Simulation summary

Compound	Space group	Case	Method	Lowest optical-branch frequency at the BZ center (negative for an imaginary mode) [cm^-1]
α-GeTe	R3m	-	GGA-PBEsol	78.20
orthorhombic ordered NbAs₀.₅P₀.₅	Imm2	(001) biaxial strain, ε∥ = +2%, ε⊥ = 0	PET-OMAD-S (machine-learned potential)	143.6
SrGa2As2	P21/c	-	PET-OMat-S (machine-learned potential)	42.54
orthorhombic silicon carbide	Pmm2	-	GFN1-xTB (tight binding)	-335.3